Task: estimate the PET-OMat-S (machine-learned potential) result for zinc blende gallium arsenide (#216) (+4.5% [001] uniaxial strain).
Answer: strain energy 11.36 meV/atom and uniaxial stress σ (positive in tension) 3.447 GPa

Task: estimate the HSE06 result for GaAl2NP2 (P3m1).
Answer: calculated band gap 0.87 eV